crystal & space group & system & method & remark & computed E$_{gap}$ [eV] & measured \\
\hline
GaAl2P3 & P3m1 & -1.6% uniaxial strain along [0001] & GW (G0W0 from PBE) & - & 2.1 & - \\
LiGa$_{3}$As$_{2}$Se$_{2}$ & No. 115 & - & DFT-r2SCAN & - & 1.2 & - \\
PbFBr & P4/nmm & - & DFT (LDA) & - & 2.3 & - \\
C10H12Cl2AuN4O2 & P-1 & - & r²SCAN+D3(BJ) & doubtful: a missing or small moment may come from starting with too little spin, or none & 0.0 & - \\
BaMgAg$_{2}$Ta$_{2}$O$_{8}$ & No. 147 & - & DFT-HSE06 & - & 3.9 & - \\
C16H12Te2 & P21 & - & HSE06+D3 & - & 2.8 & - \\
ordered Al$_{2}$S$_{2}$Se$_{0.5}$Te$_{0.5}$ & No. 12 & same cell size and shape as Ga$_{4}$S$_{4}$SeTe & DFT-HSE06 & - & 0.0 & - \\
wurtzite InN & No. 186 & - & DFT (LDA) & - & 0.0 & band gap = 0.7 eV (wurtzite, 298 K, approximate) \\
SbInO3 & Pnma & +2.4% shear strain between [010] and [001] & evGW0@r²SCAN & - & 3.1 & - \\
Fe$_{8}$Li$_{3}$ZnGe$_{4}$ & No. 139 & - & GAM & - & 0.0 & - \\
Sr$_{2}$Ca$_{2}$PBiO & No. 107 & - & DD-r²SCANH & - & 1.7 & - \\
CrCo$_{5}$ & No. 189 & - & DFT-r2SCAN & doubtful & 0.0 & - \\